{"compound": "initial complex formed between Ru(CO)₃ and CH₄ in the gas phase before the oxidative-addition step that yields RuH(CH₃)(CO)₃", "system": "total electron spin 0", "method": "ωB97M-V//ωB97X-D3(BJ)", "remark": "not checked against measurements", "298 K enthalpy referenced to the isolated reactants [kJ mol⁻¹]": -56.6}
{"compound": "reactant complex (RC) for the ligand-exchange reaction WOF₄ + Al(CH₃)₃ → WO(CH₃)F₃ + Al(CH₃)₂F in the gas phase", "system": "total electron spin 0", "method": "r2SCAN-D4//ωB97X-D3(BJ)", "remark": "not checked against measurements", "298 K enthalpy referenced to the isolated reactants [kJ mol⁻¹]": -27.1}
{"compound": "reactant complex of the gas-phase abstraction Ir(MeCp)(chd) + OH → Ir(cyclo[C(CH2)CHCHCHCH])(chd) + H2O", "system": "doublet; chd: 1,3-cyclohexadiene", "method": "PW6B95-D3(BJ)//ωB97X-D3(BJ)", "remark": "not checked against measurements", "298 K enthalpy referenced to the isolated reactants [kJ mol⁻¹]": -69.0}
{"compound": "intermediate formed when SnCl₂ undergoes gas-phase ligand exchange with BH₃ to yield SnHCl and BH₂Cl", "system": "on the singlet surface, new bonds made with the old ones still present", "method": "r2SCAN-D4//ωB97X-D3(BJ)", "remark": "not checked against measurements", "298 K enthalpy referenced to the isolated reactants [kJ mol⁻¹]": -89.4}
{"compound": "reactant complex of the gas-phase reaction Si(CH3)3(NHSi(CH3)3) + cyclo[OSiH2OSiH2] → Si(CH3)3(NHSiH2OSiH2OSi(CH3)3)", "system": "singlet; second reactant: a molecular model of a siloxane ring of two Si; surface modeled: silica", "method": "ωB97M-V//ωB97X-D3(BJ)", "remark": "not checked against measurements", "298 K enthalpy referenced to the isolated reactants [kJ mol⁻¹]": -23.0}
{"compound": "reactant complex of the gas-phase ligand exchange CoCp(CO)2 + AlH3 → CoH(CO)2 + AlH2Cp", "system": "total electron spin 0", "method": "PBE0-D3(BJ)//ωB97X-D3(BJ)", "remark": "not checked against measurements", "298 K enthalpy referenced to the isolated reactants [kJ mol⁻¹]": -63.4}
{"compound": "the reactant complex of the gas-phase protolysis MoCl4 + HCOOH → Mo(HCOO)Cl3 + HCl", "system": "triplet", "method": "ωB97M-V//ωB97X-D3(BJ)", "remark": "not checked against measurements", "298 K enthalpy referenced to the isolated reactants [kJ mol⁻¹]": -69.4}
{"compound": "the reactant complex of the gas-phase abstraction Ir(MeCp)(cod) + CH3 → Ir(cyclo[C(CH2)CHCHCHCH])(cod) + CH4", "system": "doublet; cod: 1,5-cyclooctadiene", "method": "PBE0-D3(BJ)//ωB97X-D3(BJ)", "remark": "not checked against measurements", "298 K enthalpy referenced to the isolated reactants [kJ mol⁻¹]": -7.7}
{"compound": "reactant complex of the gas-phase oxygen transfer RhCl(CO)2 + N2O → RhOCl(CO)2 + N2", "system": "total electron spin 0", "method": "PW6B95-D3(BJ)//ωB97X-D3(BJ)", "remark": "not checked against measurements", "298 K enthalpy referenced to the isolated reactants [kJ mol⁻¹]": -58.2}
{"compound": "product complex for the gas-phase abstraction reaction MoO₂Cl₂ + SiH₃ → MoO₂Cl + SiH₃Cl", "system": "total electron spin 1/2", "method": "PBE0-D3(BJ)//ωB97X-D3(BJ)", "remark": "not checked against measurements", "298 K enthalpy referenced to the isolated reactants [kJ mol⁻¹]": -90.4}
{"compound": "the product complex of the gas-phase protolysis CoCl2 + HI → CoClI + HCl", "system": "quartet", "method": "PW6B95-D3(BJ)//ωB97X-D3(BJ)", "remark": "not checked against measurements", "298 K enthalpy referenced to the isolated reactants [kJ mol⁻¹]": -50.0}
{"compound": "reactant-complex minimum on the gas-phase potential energy surface for MoOF₄ + HOSiH₂OSiH₂OH → MoO(OSiH₂OSiH₂OH)F₃ + HF", "system": "singlet; second reactant: a molecular model of a pair of neighbouring silanols; surface modeled: silica", "method": "r2SCAN-D4//ωB97X-D3(BJ)", "remark": "not checked against measurements", "298 K enthalpy referenced to the isolated reactants [kJ mol⁻¹]": -75.8}
{"compound": "intermediate formed when TaI₅ undergoes gas-phase ligand exchange with AlCl₃ to yield TaClI₄ and AlCl₂I", "system": "on the singlet surface, new bonds made with the old ones still present", "method": "r2SCAN-D4//ωB97X-D3(BJ)", "remark": "not checked against measurements", "298 K enthalpy referenced to the isolated reactants [kJ mol⁻¹]": -79.7}
{"compound": "intermediate formed when RhCl₃ undergoes gas-phase ligand exchange with BH₃ to yield RhHCl₂ and BH₂Cl", "system": "on the singlet surface, new bonds made with the old ones still present", "method": "r2SCAN-D4//ωB97X-D3(BJ)", "remark": "not checked against measurements; a ground state's spin is unsure", "298 K enthalpy referenced to the isolated reactants [kJ mol⁻¹]": -146.8}
{"compound": "the reactant complex of the gas-phase reaction Ru(C2H5)Cp(CO)2 + Si(OH)(CH3)(OSiH3)2 → Ru(OSi(CH3)(OSiH3)2)Cp(CO)2 + C2H6", "system": "singlet; second reactant: a molecular model of a silanol beside a methyl; surface modeled: a low-k organosilicate", "method": "r2SCAN-D4//ωB97X-D3(BJ)", "remark": "not checked against measurements", "298 K enthalpy referenced to the isolated reactants [kJ mol⁻¹]": -27.0}
{"compound": "reactant-side complex in the gas-phase protolytic ligand exchange TiI₄ + (CH₃)₃CNH₂ → Ti((CH₃)₃CNH)I3 + HI", "system": "total electron spin 0", "method": "r2SCAN-D4//ωB97X-D3(BJ)", "remark": "not checked against measurements", "298 K enthalpy referenced to the isolated reactants [kJ mol⁻¹]": -40.6}